{"formula": "KOsCl6", "sg": "R-3", "xc": "r2SCAN+rVV10", "ΔE_f [eV/atom]": -1.1}
{"formula": "Be3Re", "sg": "No. 221", "xc": "r²SCAN", "ΔE_f [eV/atom]": -0.2}
{"formula": "copper aluminum telluride", "sg": "No. 115", "case": "(100) surface plane", "xc": "r²SCAN", "γ_surf [J m⁻²]": 0.4}
{"formula": "BeGaAsTe", "sg": "P3m1", "xc": "HSE06 with spin-orbit coupling where it matters, over all directions", "CBM effective mass [m_0]": 0.12}